Simulation summary

Compound, Symmetry, Method, Result
TiTa2Ir, Ama2, r²SCAN, Ti 3d orbital occupancy per atom 2.9; band center ε_3d − E_F of occupied Ti states -1.63 eV; Ta 5d orbital occupancy per atom 4.1; band center ε_5d − E_F of occupied Ta states -2.29 eV; Ir 5d orbital occupancy per atom 7.8; band center ε_5d − E_F of occupied Ir states -3.48 eV
PaSnCl6, R-3, HSE06, calculated band gap 3.1 eV
intermetallic MnPd5Al2, I4/mmm, r²SCAN, 3d-projected local density of states at the Fermi level per eV per manganese atom 0.16; 4d-projected local density of states at the Fermi level per eV per palladium atom 0.21; 3p-projected local density of states at the Fermi level per eV per aluminum atom 0.37
rubidium lithium zirconium bromide (RbLiZrBr6), P-31c, r2SCAN+rVV10, electron DOS mass m_de 7.3 m_e; CB effective density of states at 300 K 4.9e+20 cm⁻³; energy offset of the second conduction band from the first 0.00 eV; effective mass of holes 8.5 m_e; density-of-states mass m_d* for holes 18 m_e; effective density of states at the valence band edge at 300 K 1.9e+21 cm⁻³
V4SnC2S, P-6m2, r²SCAN, average volume per atom 12 Å³ per atom
iron tungsten nitride (Fe3W4N8), C2/m, r²SCAN, D(E_F) 0.27 per eV per atom
Na4Pd3O8, R-3m, r2SCAN shifted to the HSE06 gap, "calculated excess of the optical onset over the energy gap 0.08 eV; direct absorption onset at α = 10 μm⁻¹ 3.77 eV; linear absorption coefficient (direct transitions, 589 nm) 0.00 per μm; ideal PCE at 0.5 μm absorber thickness (direct transitions only) 8.6 %"
intermetallic TaWCr4, F-43m, r²SCAN, bulk modulus K 276 GPa